Ag₂In₈Ga₃ (Cmmm) by r²SCAN -> electrons per atom (filled shells, Ga 4s) 1.3, band centre from the Fermi level (filled shells, Ga 4s) -5.47 eV, electrons per atom (filled shells, Ga 4p) 2.0, band centre from the Fermi level (filled shells, Ga 4p) -3.83 eV
Rb3AuSe2 (R-3c) by r2SCAN+rVV10 -> theoretical least direct gap 2.36 eV, theoretical band gap with spin-orbit coupling 2.22 eV
HBO2 (P21/c) by r2SCAN+rVV10 -> mean electron mass 0.57 electron masses
Sr2Pd6SiP (R-3m) by r²SCAN -> electrons per atom (filled shells, Pd 4d) 9.4, band centre from the Fermi level (filled shells, Pd 4d) -3.18 eV, electrons per atom (filled shells, Si 3p) 3.0, band centre from the Fermi level (filled shells, Si 3p) -3.57 eV, electrons per atom (filled shells, P 3p) 3.8, band centre from the Fermi level (filled shells, P 3p) -4.50 eV
AgAlSe₂ (R-3m) by r2SCAN shifted to the HSE06 gap -> refractive index at long wavelengths 2.64, electronic permittivity 6.95, refractive index at 589 nm 2.89, birefringence at long wavelengths 0.268, birefringence at 589 nm 0.261, onset of direct absorption at 1 per μm 2.21 eV [measured: AgAlSe2 (chalcopyrite, I-42d): refractive index 2.47]
KGaSi (P-6m2) by r²SCAN -> bulk modulus 37 GPa
Pb2Ga(SeO3)2BrF2 (P21) by r²SCAN -> electrons per atom (filled shells, Pb 6s) 1.9, band centre from the valence band top (filled shells, Pb 6s) -5.59 eV, electrons per atom (filled shells, Pb 6p) 0.9, band centre from the valence band top (filled shells, Pb 6p) -2.95 eV, electrons per atom (filled shells, Ga 4s) 0.5, band centre from the valence band top (filled shells, Ga 4s) -7.02 eV
K2Ni(CO3)2·4H2O (P21/c) by r2SCAN+U+rVV10 -> electrons per atom (filled shells, C 2p) 1.4, band centre from the valence band top (filled shells, C 2p) -5.94 eV, electrons per atom (filled shells, O 2p) 4.9, band centre from the valence band top (filled shells, O 2p) -3.75 eV
NbMnNi₆ (P4/mmm) by r²SCAN -> states at the Fermi level 0.53 per eV per atom
La₂Mg₂Zn₁₅ (R-3m) by r²SCAN -> shear modulus 54.7 GPa, Young's modulus 133 GPa, Poisson ratio 0.22, density 6.77 g/cm³, hydrostatic bulk modulus 79.5 GPa, universal anisotropy index 0.04
Ti₂Pd₅Pt (Pbam) by r²SCAN -> resistivity times mean free path along worst axis 36.7 ×10⁻¹⁶ Ω m²
AgNO₃ (Pbca) by r2SCAN+SOC -> valence spin splitting 0.00 meV, valence spin splitting coefficient α 0.00 eV Å, conduction spin splitting 0.00 meV, conduction spin splitting coefficient α 0.00 eV Å
Li₂CaPuO₆ (R-3) by r²SCAN -> theoretical least direct gap with spin-orbit coupling 0.41 eV
NdAg₂Si₂ (I4/mmm) by r²SCAN -> energy of formation -0.5 eV per atom
FeCoP₂ (P2₁/m) by r²SCAN -> interband ε2 (0.5 eV) 8.7, interband ε2 (0.75 eV) 11, interband ε2 (1 eV) 16, interband ε2 (1.25 eV) 19, interband ε2 (1.5 eV) 16, interband ε2 (2 eV) 19
Mg₂SeS (P-4m2) by r²SCAN -> shear modulus 19.4 GPa, Young's modulus 51.9 GPa, Poisson ratio 0.34, density 2.71 g/cm³, hydrostatic bulk modulus 54.4 GPa, universal anisotropy index 1.3